GGA-PBEsol run on Mg2Hg3CdO6 (space group P1) finished: energy of mixing from Hg2MgO3 and Cd2MgO3 in the Cmc21 structure = -0.773 meV/atom